Calculated properties

PBEsol on HSE06 geometries gives a pair made of a substitutional F impurity at the O site and a substitutional As impurity at the Ge site in argutite (GeO$_{2}$) (charge +1, spin 1/2, about Cs symmetry, nucleus: Ge with 6 O at 1.84 to 1.93 Å, 2.84 Å from the atom with the most spin) (remark: this charge is never the stable one) an e²qQ/h of ⁷³Ge of 18.5 MHz and a spin-up minus spin-down electron count in the atom's Voronoi cell of 0.008 electrons.